First-principles data

Within r2SCAN+rVV10, the etch step (*O)3Si(OH) + H2O(g) → (*O)2Si(OH)2 + *OH (H2O breaking the Si-O back bond, with a neighbouring group of the surface as the proton's relay) on α-cristobalite SiO2(101) surface with 4.9 NH2 groups per nm² (A_cell = 1.63 nm²) (remark: not checked against measurements; the surface is metastable, as it has a lower form) is found to have an adsorption energy before reaction (negative if bound) of -0.58 eV, a reaction energy (from the separated reactants to the product) of -0.07 eV and a reaction energy (from the separated reactants to the product, at the best site found) of -0.14 eV.
In-site Al at the 90° P-core Shockley partial in InP in F-43m (Burgers vector 1/6⟨112⟩, line along ⟨110⟩, glide plane (111), core structure: glide set, with the double-period reconstruction, one defect per 16.7 Å of line) was studied in r2SCAN meta-GGA, where its distance from Al to its nearest atom (in the bulk, charge 0) equals 2.40 Å, its Löwdin charge of Al (in the bulk, charge 0) equals 0.41 e and its relaxation volume (in the bulk, charge 0) equals -12.1 Å³.
Within harmonic transition-state theory on RPBE//rev-vdW-DF2, the dissociation of adsorbed SiI3N(C(CH3)(NCH(CH3)2))(CH(CH3)2) into adsorbed iPr-amd and adsorbed SiI3 on Co/Si-terminated CoSi2(110) (iPr-amd: N,N'-diisopropylacetamidinate) is found to have a log10 of the backward rate constant in s⁻¹ (300 °C, per site at unit coverages) of -12.4 and a log10 of the reaction probability per collision from the gas (300 °C) of -26.8.
an added O atom at a regular Ge-Ge bond near the GeO2/Ge(001) interface (at a depth of 1.1 Å in the Ge from interface 1) was studied in r2SCAN meta-GGA (remark: one site in one model; shallow levels aren't counted), where its stable charge across the gap of Ge equals 0.00 e.
Si replacing Hf in HfZrO4 in Pc (total spin moment of 0 μB in the 0 charge state and 1 μB in the -1 charge state, with a metastable structure in the 0 charge state) was studied in HSE06 hybrid DFT, where its transition level above valence band (0/-1) equals 4.83 eV and its transition level below conduction band (0/-1) equals 0.79 eV.
The etch step *In + *AsH2 + HBr(g) → *In-Br + AsH3(g) (HBr turning AsH2 into AsH3; once the site has reacted with 2 HBr) on bare InAs(110) (1.57 nm² cell) was studied in r2SCAN+rVV10 (remark: not checked against measurements; a higher saddle may lie on the way; a lower path may exist; the saddle covers only a later part of the step), where its activation barrier (from the adsorbed state) equals 0.54 eV and its transition-state energy (relative to the separated reactants) equals -0.04 eV.
Within non-spin-polarized r2SCAN+rVV10//rev-vdW-DF2 in VASP, the conversion of adsorbed NH3 and adsorbed oxygen into adsorbed NH2 and adsorbed OH on Rh(100) (remark: the same calculation in rev-vdW-DF2 missed its lab check; these minima needn't be the lowest) is found to have a forward barrier from the local minimum just before the transition state of 0.500 eV and a reverse barrier from the local minimum just after the transition state of 0.005 eV.
an individual indium adatom on the surface of monolayer 1T-SnS2 was studied in transition-state theory on HSE06//r2SCAN+rVV10 with r2SCAN+rVV10's prefactor (remark: the same calculation in r2SCAN+rVV10 missed its lab check on barriers; the program warned about an electronic state; may depend on the cell and k-mesh; only a scale, as the barrier is under 3 kT), where its rate per path of hopping in the easiest direction (250 °C) equals 1.2e+11 s⁻¹ and its rate per path of hopping in the easiest direction (400 °C) equals 2e+11 s⁻¹.
Within TASK on r2SCAN+rVV10 geometries, 2H-MoS2 (P63/mmc) substitutionally doped with rhenium to 5.8×10²⁰ cm⁻³ (3.12% of the molybdenum sites) (bulk layered compound, periodic impurities in the neutral charge state, lattice vectors from r2SCAN+rVV10 before doping, SOC off) (remark: not checked against measurements) is found to have a shift of the valence band edge on doping (aligned at the host's cores) of -0.028 eV, a spectral weight kept by the valence band edge of 99 %, a share of the valence band edge on Re of 1.7 %, a shift of the conduction band edge on doping (aligned at the host's cores) of -0.036 eV, a spectral weight kept by the conduction band edge of 96 % and a share of the conduction band edge on Re of 7.4 %.
one N atom replacing one O atom in amorphous Ga-Zn oxide (Ga:Zn atomic ratio 1:1) (mean for 3 sites with 1 gallium and 3 zinc next to the oxygen being replaced) was studied in HSE06 hybrid DFT (remark: a learned potential made the glass; not checked against measurements, and a related check on crystals missed), where its transition level above valence band (+1/-1) equals 1.53 eV.
Within r2SCAN+rVV10, SiMe4 adsorbed on 4H-SiC(0001), with one H on each top Si atom (coverage 1.02 per nm², intact) (remark: not checked against measurements) is found to have an adsorption energy (negative if bound) of -0.26 eV.
the aqueous reaction step SiF3(Si(GeH3)(SiH3)2) + H2O2 → SiF3(OSi(GeH3)(SiH3)2) + H2O (1 M undissociated species in pure water, implicit solvent only) was studied in ωB97M-V/C-PCM//B3LYP-D4 (remark: checked against only a few measurements), where its Gibbs energy of reaction at 25 °C equals -501.1 kJ/mol.